Calculated properties

crystal	system	method	remark	outward kinetic energy left to the HfF5 once it has escaped (estimated after a recoil of 13.05 eV) [eV]
amorphous HfO₂ with 2 F substituted for each O at 5.0 per nm², from the bare surface	recoil ejection of HfF5 from the surface, outward-normal kick to the whole HfF₅ group incl. shared ligands, 1 Hf-F and 4 F-Hf bonds to the surface, Hf 1.87 Å below the highest atom, 1.19 nm² cell, 0 K	r²SCAN molecular dynamics	not checked against measurements; it probably comes clear as an ion, and the cost of making it neutral is counted; a learned potential made the glass	0.03